DFT-r2SCAN predicts that Ca6Pd5Zn [Immm, no. 71] has an absorptive part of the interband relative permittivity at 3 eV of 4.7 and an absorptive part of the interband relative permittivity at 5 eV of 4.0.

DFT-r2SCAN gives MnCoPdGa [F-43m, no. 216] an absorptive part of the interband relative permittivity at 0.5 eV of 15, an absorptive part of the interband relative permittivity at 0.75 eV of 2.7, an absorptive part of the interband relative permittivity at 1 eV of 2.6, an absorptive part of the interband relative permittivity at 1.25 eV of 6.2, an absorptive part of the interband relative permittivity at 1.5 eV of 12 and an absorptive part of the interband relative permittivity at 2 eV of 23.